Crystal	Space group	Case	Method	Remark	Result
La2ZrScGe2	#71	-	r²SCAN	-	average DOS within approximately ±0.2 eV of the Fermi level 1.255 states/eV per atom
CrW2	C2/m	-	r²SCAN	-	average DOS within approximately ±0.2 eV of the Fermi level 0.512 states/eV per atom
Al4AsN3	#156	-	LDA	-	average DOS within approximately ±0.2 eV of the Fermi level 0.164 states/eV per atom
CoNiCuSn2	#156	-	PBEsol	-	average DOS within approximately ±0.2 eV of the Fermi level 0.568 states/eV per atom; Hill shear modulus 59.90 GPa; isotropic Young's modulus in the Voigt–Reuss–Hill (VRH) scheme 157.4 GPa; C11 229.4 GPa; C12 122.0 GPa; C13 76.94 GPa
Lu2Co2Al	#71	-	HSE06	-	average DOS within approximately ±0.2 eV of the Fermi level 0.360 states/eV per atom
Ir5LiAl4	P4/mmm	on the lattice of Ir5ZnAl4	LAK	-	average DOS within approximately ±0.2 eV of the Fermi level 0.242 states/eV per atom
ScNbGe	#129	-	PBEsol	-	average DOS within approximately ±0.2 eV of the Fermi level 1.035 states/eV per atom; direction-averaged ωp 3.727 eV; bare in-plane plasma frequency ωp,ab 3.767 eV; bare c-axis plasma frequency ωp,c 3.645 eV; directionally averaged resistivity–mean free path product 11.09 10⁻¹⁶ Ω m²; ρλ figure of merit for basal-plane transport 11.57 10⁻¹⁶ Ω m²
CaSc2Te3	P-3m1	on the lattice of CaY2Te3	r²SCAN+rVV10	-	average DOS within approximately ±0.2 eV of the Fermi level 0.497 states/eV per atom
Ge3C	#166	+1.6% equibiaxial strain in (0001)	HISS	-	average DOS within approximately ±0.2 eV of the Fermi level 0.048 states/eV per atom; elastic strain energy 6.651 meV per atom; average in-plane stress (tensile positive) 3.844 GPa
RhPt2Zn4	I4/mmm	-	HSE06	doubtful	average DOS within approximately ±0.2 eV of the Fermi level 0.268 states/eV per atom
WAl	#51	-	HSE06	-	average DOS within approximately ±0.2 eV of the Fermi level 0.405 states/eV per atom; ⟨vF⟩ 5.770 10⁵ m/s
Sc2NS	#160	-	PBEsol	-	average DOS within approximately ±0.2 eV of the Fermi level 0.440 states/eV per atom; ⟨vF⟩ 3.535 10⁵ m/s; Hill shear modulus 104.7 GPa; isotropic Young's modulus in the Voigt–Reuss–Hill (VRH) scheme 254.4 GPa; C11 277.6 GPa; C12 81.67 GPa
RhIr3	#65	-	HSE06	-	average DOS within approximately ±0.2 eV of the Fermi level 0.790 states/eV per atom; ⟨vF⟩ 7.363 10⁵ m/s
Sc2TeS	R3m	-2% biaxial strain in the (11-20) plane	BEEF-vdW	doubtful: the average over energy may be far from the value at the Fermi level itself, and can even change the other way	average DOS within approximately ±0.2 eV of the Fermi level 0.222 states/eV per atom
MgCdAg2	Fm-3m	-	PBEsol	-	average DOS within approximately ±0.2 eV of the Fermi level 0.260 states/eV per atom; ⟨vF⟩ 13.73 10⁵ m/s; direction-averaged ωp 8.638 eV; directionally averaged resistivity–mean free path product 9.227 10⁻¹⁶ Ω m²
HfPt5	#65	-	LDA	-	average DOS within approximately ±0.2 eV of the Fermi level 0.744 states/eV per atom
SiSn	R-3m	-	r²SCAN	-	average DOS within approximately ±0.2 eV of the Fermi level 0.181 states/eV per atom; ⟨vF⟩ 4.490 10⁵ m/s
BaAg2GaS4	#121	-	r²SCAN	-	average DOS within approximately ±0.2 eV of the Fermi level 0.390 states/eV per atom
PtIr2Cu3	#187	-	r²SCAN-L	-	average DOS within approximately ±0.2 eV of the Fermi level 1.115 states/eV per atom
Sc2AsO2	#139	-	HSE06	-	average DOS within approximately ±0.2 eV of the Fermi level 0.108 states/eV per atom
YRh2Sn	I4/mmm	+4.5% shear strain between [110] and [001]	r²SCAN+D3(BJ)	-	average DOS within approximately ±0.2 eV of the Fermi level 0.361 states/eV per atom; ⟨vF⟩ 5.815 10⁵ m/s; elastic strain energy 8.069 meV per atom; shear component of the stress tensor 3.241 GPa
Mg2Sc2Pt4B	I4/mmm	-	r²SCAN+SOC	-	average DOS within approximately ±0.2 eV of the Fermi level 0.433 states/eV per atom
ZrZnAl2	#123	-	SCAN	-	average DOS within approximately ±0.2 eV of the Fermi level 0.243 states/eV per atom
PdNb2S4Se2	#12	+1% strain along [010], no Poisson relaxation	HSE06+D3(BJ)	-	average DOS within approximately ±0.2 eV of the Fermi level 0.139 states/eV per atom; elastic strain energy 0.984 meV per atom; applied uniaxial stress (σ > 0 for tension) 1.609 GPa
Zr2PdAl3	#166	-	PBEsol	-	average DOS within approximately ±0.2 eV of the Fermi level 0.996 states/eV per atom
Mg4Rh2SnGe	#187	-	OFR2	-	average DOS within approximately ±0.2 eV of the Fermi level 0.353 states/eV per atom
Mg4LaCd	#123	-	SCAN	-	average DOS within approximately ±0.2 eV of the Fermi level 0.466 states/eV per atom
ScCu2Zn	#225	-	r²SCAN+D3(BJ)-ATM+SOC	-	average DOS within approximately ±0.2 eV of the Fermi level 0.557 states/eV per atom; ⟨vF⟩ 5.263 10⁵ m/s
RhNiCu2	#225	-	WC	-	average DOS within approximately ±0.2 eV of the Fermi level 1.427 states/eV per atom; ⟨vF⟩ 1.730 10⁵ m/s; spin polarisation of the electronic states near the Fermi level -62.65 %; highest spin magnetic moment among all atomic sites 0.586 Bohr magnetons
MnRu3Ga2	P-3m1	on the lattice of MnNi3Ga2	PBEsol	-	average DOS within approximately ±0.2 eV of the Fermi level 0.512 states/eV per atom; spin polarisation of the electronic states near the Fermi level 12.30 %; highest spin magnetic moment among all atomic sites 2.365 Bohr magnetons
Hf4C2AsSe	#187	-	r²SCAN	-	average DOS within approximately ±0.2 eV of the Fermi level 0.317 states/eV per atom
L12 Pt3Sn	-	(001) biaxial strain, ε∥ = +2%, ε⊥ = 0	PBEsol+SOC	-	average DOS within approximately ±0.2 eV of the Fermi level 0.341 states/eV per atom; ⟨vF⟩ 2.408 10⁵ m/s